Calculated properties

r2SCAN run on a-GaZnO (Ga:Zn = 2:1), O atom (bonded to 2 Ga and 1 Zn; 2.66 Å from the defect) at an O vacancy (charge 0; the missing O was bonded to 2 Ga and 1 Zn; nearest metals Ga at 1.4 Å, Ga at 1.7 Å, Zn at 2.1 Å, Ga at 3.5 Å and Ga at 3.8 Å) (remark: not checked against measurements; a learned potential made the glass; with the core hole its sign may differ) finished: initial-state O 1s binding-energy shift (relative to its element's mean in the defect-free film) = 0.29 eV, initial-state O 1s binding-energy shift (relative to the same atom without the defect) = 0.18 eV
harmonic transition-state theory on RPBE//rev-vdW-DF2 run on reaction CuCl* → Cu* + Cl* on Al/Cu-terminated θ-CuAl2(101) (remark: it probably has a faster way to split) finished: log10 of the forward rate constant in s⁻¹ (200 °C) = 11.7, log10 of the forward rate constant in s⁻¹ (300 °C) = 11.8, log10 of the forward rate constant in s⁻¹ (400 °C) = 11.9, log10 of the backward rate constant in s⁻¹ (300 °C, per site at unit coverages) = 10.2, log10 of the reaction probability per collision from the gas (300 °C) = 0.0
r2SCAN on HSE06 geometries run on baddeleyite (ZrO2), Si on the Zr site neighboring N on the O site (SiZr–NO), charge +2, spin 1/2, on the O site with 3 Zr at a mean 2.09 Å, about C1 symmetry, nucleus: N with 1 O at 1.36 Å, 1 Si at 1.84 Å and 1 Zr at 2.24 Å, part of the defect and with the most spin (remark: in a test radical the isotropic part was over 25% off the all-electron value) finished: isotropic ¹⁴N hyperfine coupling a = 60.6 MHz, axial ¹⁴N hyperfine coupling b (A∥ = a + 2b) = 41.2 MHz
harmonic transition-state theory on rev-vdW-DF2 run on CHCHCHCHCCH(a) → CHCHCCHCCH(a) + H(a) on the Ir(100) facet (remark: this method missed its lab check on barriers) finished: log10 of the forward rate constant in s⁻¹ (200 °C) = 7.7, log10 of the forward rate constant in s⁻¹ (300 °C) = 8.7, log10 of the forward rate constant in s⁻¹ (400 °C) = 9.4, log10 of the backward rate constant in s⁻¹ (300 °C, per site at unit coverages) = 6.1
HSE06 run on P on Si's site with added H near the interface of nitrided SiO2 on the polar faces of 4H-SiC, depth 0.7 Å into 4H-SiC measured from interface 1, the (0001) Si face of 4H-SiC facing nitrided SiO2 (remark: one site in one model) finished: net spin moment (charge state 0) = 0.00 μB
r2SCAN ΔSCF on r2SCAN+rVV10 geometries run on am-HfO2 with a surface F concentration of 6.7 at./nm², C atom (bonded to 3 H and C) of intact adsorbed acetic acid, coverage = 0.84/nm2 (remark: not checked against measurements; one small patch, and a learned potential made the glass; the surface is metastable, as it has a lower form; at best metastable, as a reacted form is lower; a bond of the surface opens) finished: core-level C 1s binding-energy shift (relative to C bonded to 3 H and C in gaseous AcOH) = 0.01 eV, initial-state part of the C 1s shift (relative to C bonded to 3 H and C in gaseous AcOH) = 0.98 eV, final-state (screening) part of the C 1s shift (relative to C bonded to 3 H and C in gaseous AcOH) = -0.97 eV
transition-state theory on RPBE//r2SCAN+rVV10 run on SiO2(101) (α-cristobalite, 4.9 single silanols/nm²), reaction O-GeH3* + NH3 → O-GeH2(NH2)* + H2 (co-reactant's ligand exchange; following O-H* + Ge2H6 → O-GeH3* + GeH4; the grafted Ge is bonded to one O of the surface; GeH3 = germyl), cell area 1.63 nm² (remark: r2SCAN+rVV10 missed its lab check on barriers) finished: log10 of the rate of crossing the barrier in s⁻¹ (from the gas at 1 Torr, per free site, 100 °C) = -22.0, log10 of the rate of crossing the barrier in s⁻¹ (from the gas at 1 Torr, per free site, 200 °C) = -17.3, log10 of the rate of crossing the barrier in s⁻¹ (from the gas at 1 Torr, per free site, 300 °C) = -14.2, log10 of the rate of crossing the barrier in s⁻¹ (from the gas at 1 Torr, per free site, 400 °C) = -12.0, log10 of the rate constant of crossing the barrier in s⁻¹ (from the adsorbed state, 100 °C) = -16.0, log10 of the rate constant of crossing the barrier in s⁻¹ (from the adsorbed state, 200 °C) = -10.5
r2SCAN ΔSCF on r2SCAN+rVV10 geometries run on clean AlN(10-10) surface, C atom (bonded to H and 2 C, and to N of the surface) of intact adsorbed Ru(EtCp)2, coverage = 0.59/nm2 (remark: not checked against measurements; partly dissociated, with a bond stretched by over 18%) finished: core-level C 1s binding-energy shift (relative to C bonded to H, 2 C and Ru in gaseous Ru(EtCp)2, 1.43, 1.43 and 2.18 Å from its heavy neighbours) = 0.86 eV, initial-state part of the C 1s shift (relative to C bonded to H, 2 C and Ru in gaseous Ru(EtCp)2, 1.43, 1.43 and 2.18 Å from its heavy neighbours) = 1.96 eV, final-state (screening) part of the C 1s shift (relative to C bonded to H, 2 C and Ru in gaseous Ru(EtCp)2, 1.43, 1.43 and 2.18 Å from its heavy neighbours) = -1.10 eV
collision-limit rate theory on PBE0-D3(BJ)//ωB97X-D3(BJ) run on the gas-phase protolysis Hf(NH2)3Cl + NH3 → Hf(NH2)4 + HCl (remark: the same calculation in ωB97M-V missed its lab check on rates; no saddle was found, and the real rate may be far lower) finished: log10 of an upper bound on the rate constant in cm³ molecule⁻¹ s⁻¹ (100 °C, high-pressure limit) = -25.0, log10 of an upper bound on the rate constant in cm³ molecule⁻¹ s⁻¹ (200 °C, high-pressure limit) = -21.6, log10 of an upper bound on the rate constant in cm³ molecule⁻¹ s⁻¹ (300 °C, high-pressure limit) = -19.3, log10 of an upper bound on the rate constant in cm³ molecule⁻¹ s⁻¹ (400 °C, high-pressure limit) = -17.7
PBEsol ΔSCF on r2SCAN+rVV10 geometries run on clean β-Si3N4(0001) slab, surface N atom (bonded to 2 Si, and to Si of the adsorbate; 0.2 Å below the adsorbate-free surface's top heavy atom) beside reacted SiF4 (split into F3Si (on N and Si) and F (on Si)), coverage = 0.67/nm2 (remark: its lab check passed, but had no case like this; the surface is metastable, as it has a lower form; other products may be lower) finished: core-level N 1s binding energy (from the vacuum level of the adsorbate-free surface, calibrated to one measured line) = 404.28 eV, core-level N 1s binding-energy shift (relative to the substrate's own line) = 1.47 eV
r2SCAN+rVV10 run on fluorinated α-Al2O3(0001) (5.1 nm⁻² terminal F, 5.1 nm⁻² bridging F) with adsorbed OH, molecular adsorption, coverage 0.73 nm⁻² finished: net Bader charge on the adsorbate = -0.12 e, vacuum level shift on adsorption = -0.61 eV, magnitude of the adsorbate's Hirshfeld spin moment = 0.80 μB
ωB97M-V//r2SCAN+rVV10 run on H-covered GaN(000-1), reaction SiH2Cl2(g) + H* → SiH2Cl* + HCl(g) (exchange with a surface group; the molecule's Cl atom bonds to the surface group's H atom, and the rest of the molecule stays on the surface) at a surface N atom, H on three top atoms in four, 1.05 nm² cell (remark: not checked against measurements) finished: adsorption energy before reaction (negative if bound) = -1.75 eV, reaction energy (from the separated reactants to the separated products) = 0.20 eV
r2SCAN+rVV10 with HSE06 band edges run on Bi3SbTe6 in R-3m, Si on Te's site, an ordered alloy, on the 6c site with 3 Bi neighbours at a mean 3.07 Å (remark: a charge may not be stable; spin-orbit coupling matters here, and is left out; this method missed its lab check) finished: transition level above valence band (+4/0) = 0.13 eV, transition level below conduction band (+4/0) = 0.57 eV
LAK on r2SCAN geometries run on a-InGaZnO4 obtained at a quenching rate of 270 K ps⁻¹, O atom (bonded to 2 Ga and 1 Zn; 3.15 Å from the defect) at an O vacancy with one H 3.5 Å away (charge -1; as H on metal; the missing O was bonded to 1 In and 3 Zn; the metals nearest to the vacant site are In at 1.6 Å, In at 1.8 Å, Zn at 2.0 Å, Zn at 3.6 Å and In at 3.9 Å) (remark: such values missed their lab check; a learned potential made the glass; metals trap two of the electrons, and in HSE06 such forms are almost never as stable as charge +1; includes a lasting rearrangement of the glass) finished: quadrupole coupling C_Q of ¹⁷O = 5.20 MHz
DD-RSH-CAM run on Al3YN4 in Cm, No. 8, Au on the Al site (AuAl), ordered compound, not a random alloy, Wyckoff site 2a, 4 × N at d_avg = 1.96 Å (remark: the carriers may be the host's own; a charge may not be stable; a further charge may be stable) finished: highest stable charge = 4 e
r2SCAN+rVV10 on r2SCAN geometries run on added Ir atom in a-Hf2Si2O5N2, charge state q = +1, electron chemical potential at midgap, average over the cells' most stable sites (remark: not checked against measurements; a learned potential made the glass) finished: solution energy (against bulk Ir) = 2.85 eV, solution energy (against a free Ir atom) = -4.73 eV
PBEsol on r2SCAN+rVV10 geometries run on Ru/o-HfO2/Ru stack in short circuit ((111)-oriented Pca2_1 film, (0001)-oriented metal), 6 cation planes thick, hcp Ru strained to fit the film, abrupt single-domain model, polarization counted from cubic fluorite, with 1 O added for each outermost cation at its top interface, polarized toward the top interface (remark: not checked against measurements) finished: out-of-plane electric field in the film (negative if it opposes the polarization) = 5.2 MV/cm
r2SCAN run on a-InZnO (In:Zn = 1:5), O atom (bonded to 2 In and 2 Zn; 3.66 Å from the defect) at interstitial H (charge +1; as a hydroxyl; nearest metals Zn at 2.3 Å, Zn at 2.4 Å, Zn at 2.8 Å, Zn at 2.8 Å and Zn at 2.8 Å) (remark: such values missed their lab check; a learned potential made the glass) finished: quadrupole coupling C_Q of ¹⁷O = -1.90 MHz, field-gradient asymmetry η = 0.56
r2SCAN run on carbon-doped GaP (F-43m) with a dopant concentration of 7.7×10²⁰ atoms/cm³ (3.12% of the gallium replaced), neutral dopants on a regular lattice, r2SCAN cell of the dopant-free crystal (remark: not checked against measurements) finished: mean linear lattice strain if the cell were freed = -0.542 %, linear lattice strain per dopant density = -7.03 Å³, computed change in the band gap from the dopants' lattice strain alone = -0.027 eV
transition-state theory on PBE0-D3(BJ) run on gas-phase reaction MoO2Cl2 + SiH4 → MoO2HCl + SiH3Cl (remark: not checked against measurements) finished: log10 of the rate per molecule in s⁻¹ under 100 Pa of the co-reactant (300 °C) = -6.5
r2SCAN + a Boltzmann size-effect model run on InNi2Lu2 in Cmmm, No. 65, averaged over crystal orientations, single-crystalline, specularity p = 0, a axis shorter than b (remark: not checked against measurements; its bulk resistivity comes from a calculation that missed its lab check) finished: thin-film resistivity at 295 K (5 nm thick) = 37.2 μΩ cm, thin-film resistivity at 295 K (10 nm thick) = 28.0 μΩ cm, thin-film resistivity at 295 K (20 nm thick) = 23.2 μΩ cm, thin-film resistivity at 295 K (50 nm thick) = 20.5 μΩ cm
HSE06-D3(BJ)//r2SCAN+rVV10 run on Br/Si(111) at a coverage of one Br on every top-layer Si atom, etch step (*Si)3SiBr + H2O(g) → (*Si)3Si(OH) + HBr(g) (H2O replacing Br), cell area 1.15 nm² (remark: its k-points omit Γ, so the gap may be too wide) finished: lowest unoccupied level of the slab (after the step, with any gaseous product gone, relative to vacuum) = -4.26 eV
RPBE run on Zn_6 on NH-terminated TiN(111), NH filling every site of the next N layer, minimum-energy configuration found, non-reacted with the surface (remark: the same calculation in r2SCAN+rVV10 missed its lab check; an idealized termination) finished: binding energy per atom against isolated adatoms (positive if bound) = 0.11 eV, energy to detach one atom as an isolated adatom = 0.23 eV, energy per atom relative to the bulk metal = 0.63 eV, binding energy per atom against free atoms (positive if bound) = 0.11 eV
ωB97M-V//r2SCAN+rVV10 run on LiF(100), reaction Li* + F* + 2 THF(g) → Li vacancy + LiF(THF)2(g) at a top Li atom (originally bonded to 5 F), 1.18 nm² cell (remark: not checked against measurements) finished: overall reaction energy per atom removed = 2.43 eV